Mo₂Pt₃Pd (No. 25), +1% biaxial strain in the (001) plane by r2SCAN → DOS near E_F (about ±0.2 eV) 0.599 states/eV per atom
BaPd₂As₂ (No. 139), started as C2/m by PW91 (remark: doubtful) → DOS near E_F (about ±0.2 eV) 0.456 states/eV per atom
cubic Laves phase lanthanum dialuminide, at 6 GPa by r2SCAN → DOS near E_F (about ±0.2 eV) 0.527 states/eV per atom
MnNiAg2 (P4/mmm) by PBE → DOS near E_F (about ±0.2 eV) 0.582 states/eV per atom, ⟨v_F⟩ 3.742 10⁵ m/s, spin polarization around the Fermi energy -38.13 %, highest spin moment of any atom 3.906 μ_B
Ta₄C₃ (No. 160) by WC → DOS near E_F (about ±0.2 eV) 0.251 states/eV per atom
hafnium mononitride (HfN) (No. 186) by PBE → DOS near E_F (about ±0.2 eV) 0.706 states/eV per atom, ⟨v_F⟩ 3.782 10⁵ m/s
ordered Hf₀.₅Ti₀.₅N (No. 12), +2.4% biaxial strain in the (001) plane, other dimensions held by r2SCAN+rVV10 → DOS near E_F (about ±0.2 eV) 0.422 states/eV per atom
NiAl3 (R-3m) by r2SCAN (remark: doubtful) → DOS near E_F (about ±0.2 eV) 0.263 states/eV per atom
CoNi₂Cu (No. 99), -2% biaxial strain in the (001) plane by PBE → DOS near E_F (about ±0.2 eV) 1.123 states/eV per atom, ⟨v_F⟩ 2.579 10⁵ m/s, spin polarization around the Fermi energy -63.17 %, highest spin moment of any atom 1.693 μ_B, E_strain 6.817 meV per atom, average in-plane stress (tensile positive) -5.033 GPa
Cs₂BiPb₃ (No. 166) by r2SCAN (remark: doubtful) → DOS near E_F (about ±0.2 eV) 0.524 states/eV per atom
LiTiPt2 (Fm-3m) by PBEsol → DOS near E_F (about ±0.2 eV) 0.651 states/eV per atom, ⟨v_F⟩ 4.931 10⁵ m/s
fluorite-type Al2Cu (Fm-3m), +1% biaxial strain in the (111) plane, other dimensions held by PBE → DOS near E_F (about ±0.2 eV) 0.291 states/eV per atom, ⟨v_F⟩ 11.24 10⁵ m/s, E_strain 2.244 meV per atom, average in-plane stress (tensile positive) 2.210 GPa